Computed values

| Crystal | Symmetry | Method | Result |
|---|---|---|---|
| Cs2KCuF6 | Fm-3m | r2SCAN | electron density of states mass 30 m_e; effective density of conduction states at 300 K 4.1e+21 per cm³; distance to the next conduction band of its spin 0.00 eV; hole density of states mass 38 m_e; effective density of valence states at 300 K 5.8e+21 per cm³; distance to the next valence band of its spin 0.00 eV |
| BaAgNbS4 | No. 11 | r²SCAN+rVV10 | electron density of states mass 4.2 m_e; effective density of conduction states at 300 K 2.2e+20 per cm³; distance to the next conduction band 0.00 eV; hole mass 1.6 m_e; hole density of states mass 2.5 m_e; effective density of valence states at 300 K 9.7e+19 per cm³ |
| LiSr2TcN4 | No. 11 | r2SCAN | electron density of states mass 0.93 m_e; effective density of conduction states at 300 K 2.3e+19 per cm³; distance to the next conduction band 0.93 eV; hole mass 2.0 m_e; hole density of states mass 4.4 m_e; effective density of valence states at 300 K 2.3e+20 per cm³ |
| Na3PaO4 | No. 65 | r2SCAN | electron density of states mass 11 m_e; effective density of conduction states at 300 K 9.8e+20 per cm³; distance to the next conduction band 0.40 eV; hole mass 2.8 m_e; hole density of states mass 3.1 m_e; effective density of valence states at 300 K 1.4e+20 per cm³ |
| FrFePO4·6H2O | No. 44 | r²SCAN+U | electron density of states mass 0.31 m_e; effective density of conduction states at 300 K 4.2e+18 per cm³; distance to the next conduction band of its spin 0.40 eV; distance to the conduction bottom of the other spin 0.08 eV; hole density of states mass 23 m_e; effective density of valence states at 300 K 2.8e+21 per cm³ |
| C16H14N2NiO5 | P-1 | r²SCAN+rVV10 | electron density of states mass 7.3 m_e; effective density of conduction states at 300 K 5e+20 per cm³; distance to the next conduction band of its spin 0.03 eV; hole density of states mass 16 m_e; effective density of valence states at 300 K 1.6e+21 per cm³; distance to the next valence band of its spin 0.39 eV |
| Rb2Zr(PO4)2 | No. 147 | r2SCAN | electron density of states mass 4.3 m_e; effective density of conduction states at 300 K 2.2e+20 per cm³; distance to the next conduction band 0.06 eV; hole mass 14 m_e; hole density of states mass 20 m_e; effective density of valence states at 300 K 2.2e+21 per cm³ |
| Mg5CdS6 | No. 12 | r2SCAN | electron density of states mass 0.70 m_e; effective density of conduction states at 300 K 1.5e+19 per cm³; distance to the next conduction band 1.85 eV; hole mass 0.68 m_e; hole density of states mass 0.89 m_e; effective density of valence states at 300 K 2.1e+19 per cm³ |
| C9H12CuN4O4 | P-1 | r²SCAN+rVV10 | electron density of states mass 20 m_e; effective density of conduction states at 300 K 2.3e+21 per cm³; distance to the next conduction band of its spin 0.96 eV; hole density of states mass 17 m_e; effective density of valence states at 300 K 1.7e+21 per cm³; distance to the next valence band of its spin 0.26 eV |
| Tl2Cd(CO3)2 | No. 166 | r²SCAN+rVV10 | electron density of states mass 0.68 m_e; effective density of conduction states at 300 K 1.4e+19 per cm³; distance to the next conduction band 1.22 eV; hole mass 2.7 m_e; hole density of states mass 5.0 m_e; effective density of valence states at 300 K 2.8e+20 per cm³ |
| RaAmF5 | C2/c | r2SCAN | electron density of states mass 22 m_e; effective density of conduction states at 300 K 2.7e+21 per cm³; distance to the next conduction band of its spin 2.64 eV; hole density of states mass 38 m_e; effective density of valence states at 300 K 5.9e+21 per cm³; distance to the next valence band of its spin 0.04 eV |
| LaMn2AmO6 | No. 26 | r²SCAN+U | electron density of states mass 1.0 m_e; effective density of conduction states at 300 K 2.6e+19 per cm³; distance to the next conduction band of its spin 1.17 eV; distance to the conduction bottom of the other spin 0.61 eV; hole mass 25 m_e; hole density of states mass 18 m_e |